DFT results

Calculations on Mg2ScWO6 (magnesium scandium tungsten oxide) (R3, rhombohedral) (100% unlike-species pairs, R3 ordering) with SOGGA yield an average DOS within approximately ±0.4 eV of the Fermi level of 0.543 states/eV per atom.
With PET-OMat-S (machine-learned potential), we obtain for Sc4Si5Ge3 (Cm, monoclinic) a frequency of the lowest Γ-point optical mode (negative values denote imaginary frequencies) of 105.7 cm-1.
With PBEsol+D3(BJ), we obtain for Au2PbSb (gold lead antimonide) (P4/mmm, tetragonal) an average DOS within approximately ±0.2 eV of the Fermi level of 0.429 states/eV per atom and an average Fermi velocity of 11.43 10⁵ m/s.
Calculations on NbS2 (niobium disulfide) (R-3m, rhombohedral) (under biaxial strain of +2.4% in the (0001) plane) with HSE06+D3(BJ) yield an average DOS within approximately ±0.2 eV of the Fermi level of 0.587 states/eV per atom and an average Fermi velocity of 4.876 10⁵ m/s.